Simulation summary

compound & symmetry & case & method & result \\
\hline
TiNiSi-type YPdAl (001) surface & - & 7.7 Å film & r2SCAN & density of states within about 0.2 eV of the Fermi level 0.743 states/eV per atom \\
trigonal FeCo$_4$Ni & P3m1 & - & PBEsol & density of states within about 0.2 eV of the Fermi level 1.080 states/eV per atom; spin polarisation near the Fermi level -52.50 %; shear modulus (Hill average) 86.06 GPa; Young's modulus (Hill average) 228.0 GPa; elastic constant C11 351.9 GPa; elastic constant C12 194.3 GPa \\
monoclinic Ca$_3$Cu$_4$Si$_2$ & C2/m & - & HSE06 & density of states within about 0.2 eV of the Fermi level 0.283 states/eV per atom \\
rhombohedral LaIrAs$_2$ (11$\bar{2}$0) surface & R$\bar{3}$m & 4.1 Å film & HSE06 & density of states within about 0.2 eV of the Fermi level 0.479 states/eV per atom \\
orthorhombic VMo$_3$ (010) surface & Immm & 10.9 Å film & r2SCAN+SOC & density of states within about 0.2 eV of the Fermi level 0.760 states/eV per atom \\
orthorhombic Ti$_5$Pd (100) surface & Cmmm & 4.4 Å film & SG4 & density of states within about 0.2 eV of the Fermi level 2.044 states/eV per atom \\
tetragonal LuCu$_2$Si$_2$ & I4/mmm & - & PBEsol & density of states within about 0.2 eV of the Fermi level 0.205 states/eV per atom \\
Pd7InSb2As2 & C2/m & (100) surface, 8.1 Å film & SCAN+rVV10 & density of states within about 0.2 eV of the Fermi level 0.362 states/eV per atom \\
tetragonal Fe$_3$Al$_4$ (100) surface & I4/mmm & 4.5 Å film & LDA+SOC & density of states within about 0.2 eV of the Fermi level 1.052 states/eV per atom; largest spin moment on one atom 2.393 μB; largest orbital moment on one atom, in size 0.087 μB \\
rhombohedral Sc$_2$Au$_4$ZnGa (10$\bar{1}$0) surface & R$\bar{3}$m & 4.0 Å film & PBEsol & density of states within about 0.2 eV of the Fermi level 0.629 states/eV per atom \\
hexagonal RhZn$_2$Al$_6$ & P$\bar{6}$2m & - & HSE03 & density of states within about 0.2 eV of the Fermi level 0.270 states/eV per atom \\
rhombohedral BaPd$_2$Au (11$\bar{2}$0) surface & R$\bar{3}$m & 6.9 Å film & r2SCAN+SOC & density of states within about 0.2 eV of the Fermi level 0.375 states/eV per atom \\